compound	theory	remark	intrinsic activation energy of the surface step, from the adsorbed reactant [eV]
the reaction cyclo[C(CH2)CCCCHCH]* → cyclo[C(CH)CCCCHCH]* + H* on Ru(10-15)	rev-vdW-DF2	this method missed its lab check	0.64
reaction MoCp(CO)3* → Mo(CO)3* + (Cp)* on Mo(110)	RPBE//rev-vdW-DF2	DFT didn't follow the whole path	2.91